Mg2ZnHgSe4 [Cm] by DFT (PBEsol) -> formation energy -0.81 eV per atom
PbBiAsO₅ [P1̄, No. 2] by r²SCAN+rVV10 -> formation energy -1.48 eV per atom
Ca₆SnSiO₂ [Pmma, No. 51] by SevenNet-l3i5+D3(BJ) (machine-learned potential) -> formation energy -1.66 eV per atom
Pt₂NiCu₃ [C2/m, No. 12] by r²SCAN+rVV10 -> formation energy -0.12 eV per atom
CrNi₅Zn₄ [P4/mmm, No. 123] by MACE-MPA-0 (machine-learned potential) -> formation energy -0.17 eV per atom
silver zinc tin sulfide [Pmc2₁, No. 26] by r²SCAN+SOC -> formation energy -0.46 eV per atom
YZn₂Sn₂ [Cmcm, No. 63] by DFT-LDA (remark: doubtful: it includes the strain energy of another functional's geometry) -> formation energy -0.40 eV per atom
KRhSe₂ [P3̄m1, No. 164] by PET-MAD-S 1.6 (machine-learned potential) -> formation energy -0.88 eV per atom
HfZrCSi [P4/mmm, No. 123] by r2SCAN meta-GGA -> formation energy -0.50 eV per atom
Ti6V6MnCu2 [Fmmm] by r²SCAN+rVV10 (remark: doubtful: it includes the strain energy of another functional's geometry) -> formation energy -0.04 eV per atom
BaZrPd₂Sb₂ [P3̄m1, No. 164] by r²SCAN+SOC (remark: doubtful: it includes the strain energy of another functional's geometry) -> formation energy -0.98 eV per atom
AgSO4 [I-4] by HSE06 hybrid DFT (remark: doubtful: it includes the strain energy of another functional's geometry) -> formation energy -0.83 eV per atom
GeBiTe3 [P-31m] by r²SCAN+D3(BJ) -> formation energy -0.19 eV per atom
Au₂In₃ [P6₃/mmc, No. 194] by vdW-DF (remark: doubtful: it includes the strain energy of another functional's geometry) -> formation energy -0.09 eV per atom
Hf₆InGaN [F4̄3m, No. 216] by DFT-LDA -> formation energy -0.70 eV per atom
MnNi2Ga3 [P4/mmm] by MACE-MPA-0 (machine-learned potential) -> formation energy -0.30 eV per atom